{"formula": "Li3IrO4", "sg": "P-1", "case": "Vac_O[0] (next to 2 Ir and 4 Li), simulation box of 32 atoms", "xc": "GW (G0W0 from r2SCAN)", "remark": "doubtful", "calculated width of the largest electronic gap close to E_F [eV]": 1.639}
{"formula": "beta-Mn-type Mo3Al2C", "case": "Cd_Al, 1 of 8 replaced", "xc": "MS1", "N(E) within ~0.4 eV of E_F [states/eV per atom]": 0.602}
{"formula": "MgLa2Al(110) slab", "sg": "P4/mmm", "case": "5.3 Å slab", "xc": "LDA", "remark": "doubtful: it includes the strain energy of another functional's geometry", "surface energy σ [J/m2]": 0.94}
{"formula": "Zr4GaPN2", "sg": "P-6m2", "case": "neutral P interstitial, 32-atom cell, from the pure elements", "xc": "PET-OMAD-S (machine-learned potential)", "formation enthalpy [eV]": -1.08}
{"formula": "Mo3VTe8", "sg": "Pmm2", "xc": "PBEsol+DMFT", "maximum long-time d-shell magnetic moment in the paramagnetic phase [μ_B]": 0.581, "largest equal-time local magnetic moment of any d shell [μ_B]": 1.970}
{"formula": "TiMo8(100) slab", "sg": "C2/m", "case": "12.0 Å slab", "xc": "r2SCAN", "N(E) within ~0.2 eV of E_F [states/eV per atom]": 0.592}
{"formula": "HfZr2TiSi8", "sg": "Amm2", "case": "Nb substituting for Zr, 1 in 8", "xc": "r2SCAN", "ΔE_sub [eV]": 0.90}
{"formula": "V5MoFe2", "sg": "I4/mmm", "case": "Cr_Mo, 1 of 4 replaced", "xc": "r2SCAN+rVV10", "ΔE_sub [eV]": 0.00}